| Crystal | Space group | Case | Theory | Remark | Result |
|---|---|---|---|---|---|
| monoclinic GaAl3N3P | Cm, monoclinic | neutral Ga monovacancy (V_Ga) (next to 4 N), 32-atom simulation cell | r2SCAN | doubtful: the moment doesn't fit the electron count, so bands are partly filled on this k-mesh | total spin moment per cell 2 μB; maximum atom-resolved spin moment 0.511 μB |
| zinc-blende ZnO | - | Mn substitutional on Zn (Mn_Zn), on 1 of 27 sublattice sites | PBEsol | - | total spin moment per cell 4.926 μB; maximum atom-resolved spin moment 3.927 μB |
| half-Heusler TiPtGe | - | Sc substitutional on Ge (Sc_Ge), on 1 of 8 sublattice sites | MVS | - | total spin moment per cell 1 μB; maximum atom-resolved spin moment 0.399 μB |
| monoclinic BaGa4O7 | C2/c, monoclinic | neutral Ga monovacancy (V_Ga) (site 2 of 2), 24-atom simulation cell | r2SCAN | - | total spin moment per cell 3 μB; maximum atom-resolved spin moment 0.809 μB |
| cubic RbNiF3 | - | neutral Rb self-interstitial (Rb_i), 30-atom simulation cell | PBEsol | doubtful | total spin moment per cell 0.000 μB; maximum atom-resolved spin moment 1.462 μB |
| tetragonal Rb2TeBr4I2 | I4/m, tetragonal | neutral Te-on-I antisite defect (Te_I), 36-atom simulation cell | LDA | - | total spin moment per cell 1 μB; maximum atom-resolved spin moment 0.841 μB |
| cubic Cs2LiTlCl6 | Fm-3m, cubic | neutral Cs monovacancy (V_Cs), 30-atom simulation cell | r2SCAN+rVV10 | doubtful: the moment doesn't fit the electron count, so bands are partly filled on this k-mesh | total spin moment per cell 0.766 μB; maximum atom-resolved spin moment 0.086 μB |
| trigonal ordered Mg0.25Zn0.75S | P3m1, trigonal | Br substitutional on S (Br_S) (site 7 of 8), on 1 of 24 sublattice sites | AM05 | doubtful | total spin moment per cell 0.002 μB; maximum atom-resolved spin moment 0.000 μB |
| cubic Cs2KRhCl6 | Fm-3m, cubic | neutral Cs monovacancy (V_Cs), 40-atom simulation cell | LDA | - | total spin moment per cell 0.999 μB; maximum atom-resolved spin moment 0.162 μB |
| tetragonal K2PtI6 | P4/mnc, tetragonal | Te substitutional on I (Te_I) (5-fold site), on 1 of 24 sublattice sites | LDA | - | total spin moment per cell 1 μB; maximum atom-resolved spin moment 0.646 μB |
| C15 YbRh2 | - | neutral Yb monovacancy (V_Yb), 24-atom simulation cell | r2SCAN+SOC | doubtful; 4f moments left out | total spin moment per cell 2.706 μB |
| orthorhombic Sr3Sn2O7 | Cmcm, orthorhombic | Au substitutional on Sn (Au_Sn), on 1 of 4 sublattice sites | r2SCAN+D3(BJ) | doubtful | total spin moment per cell 0.375 μB; maximum atom-resolved spin moment 0.164 μB |
| rhombohedral MgLa2GeO6 | R-3, rhombohedral | Sb substitutional on Ge (Sb_Ge), on 1 of 7 sublattice sites | LDA | - | total spin moment per cell 0.999 μB; maximum atom-resolved spin moment 0.267 μB |
| zincblende MgSe | - | Cr substitutional on Mg (Cr_Mg), with 3.7% chromium | HSE06 | - | total spin moment per cell 4 μB; maximum atom-resolved spin moment 3.649 μB |
| wolframite-type ScTaO4 | - | vanadium substitutional on Sc, on 1 of 4 sublattice sites | vdW-DF-C09 | - | total spin moment per cell 2 μB; maximum atom-resolved spin moment 1.780 μB |
| Sr4HfO6 | R-3c | neutral H interstitial, 44-atom cell | r2SCAN+D3(BJ) | doubtful | total spin moment per cell 0.987 μB |
| La3BiO6 | R-3 | Sr substituting for La, 1 in 12 | PBEsol | - | total spin moment per cell 1 μB; maximum atom-resolved spin moment 0.123 μB |
| Cu2CdSiS4 | Pmn21 | Ga substituting for Cd, 1 in 4 | PBEsol | doubtful: the moment doesn't fit the electron count, so bands are partly filled on this k-mesh | total spin moment per cell 0.791 μB; maximum atom-resolved spin moment 0.175 μB |
| gamma-InSe | R3m, rhombohedral | Mn substitutional on In (Mn_In) (site 2 of 2), on 1 of 14 sublattice sites | MS1 | doubtful: the moment doesn't fit the electron count, so bands are partly filled on this k-mesh | total spin moment per cell 4.25 μB; maximum atom-resolved spin moment 4.200 μB |
| trigonal PNO | P32, trigonal | C substitutional on N (C_N), with 16.7% carbon | r2SCAN | - | total spin moment per cell 1 μB; maximum atom-resolved spin moment 0.421 μB |
| monoclinic FeC6N6H8O2 | C2/m, monoclinic | S substitutional on N (S_N) (next to 2 C), on 1 of 12 sublattice sites | r2SCAN+rVV10 | - | total spin moment per cell 9 μB; maximum atom-resolved spin moment 3.746 μB |
| CoC6N6H8O2 | C2/m | neutral N vacancy (next to 1 C), 46-atom cell | vdW-DF2 | - | total spin moment per cell 4.998 μB; maximum atom-resolved spin moment 2.596 μB |
| Al3N2P | Cm | neutral P vacancy (site 2 of 2), 36-atom cell | PBEsol | - | total spin moment per cell 1 μB; maximum atom-resolved spin moment 0.077 μB |
| tetragonal Cs2Sr2PAs | P4mm, tetragonal | neutral Sr monovacancy (V_Sr), 24-atom simulation cell | vdW-DF2 | - | total spin moment per cell 1.992 μB; maximum atom-resolved spin moment 0.154 μB |